DFT results

Within r2SCAN, Ag2GeTe3 (No. 36) is found to have a volume of 31.4 Å³/atom. ordered Sc2Se1.5S1.5 (No. 12) was studied in r2SCAN+D3(BJ), where its volume equals 22.5 Å³/atom. Within HSE06, Sr2HgAsSb (No. 36) is found to have a volume of 31.3 Å³/atom. InB2P2As (No. 156) was studied in PET-OMAD-S (machine-learned potential), where its volume equals 16.2 Å³/atom.